GGA-PBEsol gives Si₄C₃Ge (space group P4̄3m, cubic) ((001) biaxial strain, ε = +3%) (remark: doubtful) a basal-plane resistivity due to electron-phonon scattering at 300 K of 44.64 μΩ·cm, a c-axis electron-phonon resistivity at 300 K of 50.87 μΩ·cm, an electron-phonon interaction constant lambda of 0.209 and an electron MFP at 300 K of 14.16 nm. PET-OMAD-S (machine-learned potential) gives PtTiCuAl₃ (space group Pmm2, orthorhombic) a volume of 16.7 Å³/atom. OFR2 predicts that SrZrSeO₆ (space group P312, trigonal) has an electron effective mass m* of 0.57 m_e. r2SCAN+D3(BJ) gives W₄S₅Se₃ (space group P3m1, trigonal) (at 1 GPa) a volume of 18.5 Å³/atom. HSE predicts that VMnGa₂ (space group F4̄3m, cubic) (remark: doubtful: a missing or small moment may come from starting with too little spin, or none) has a volume of 12.6 Å³/atom. HSE06+D3(BJ) gives HfSeTe (space group P3̄m1, trigonal) a wavenumber of the lowest-lying optical phonon at the Brillouin zone centre (negative if imaginary) of 27.87 cm^-1. r²SCAN gives face-centered cubic gold a near-Fermi-level density of states (DOS, window half-width ≈ 0.2 eV) of 0.270 states/eV per atom, a mean carrier speed at the Fermi energy of 14.27 10⁵ m/s, an orientationally averaged unscreened plasma frequency of 9.152 eV and an orientation-averaged ρλ product of 8.495 10⁻¹⁶ Ω m². Experimentally, Au (Fm-3m) has a plasma energy of 9.03 eV. r²SCAN predicts that wurtzite-derived Mg₂PN₃ ([001] axis strained uniaxially by +1%) has a longest P–X distance (X = first-shell neighbor) of 1.701 angstrom and a strain averaged over the two transverse directions of -0.262 %.